Q: What does r²SCAN give for MgZn3O4 (Pmn21)?
A: The electron mass (along c) is 0.27 m_e, the electron mass (along a) is 0.27 m_e and the electron mass (along b) is 0.27 m_e.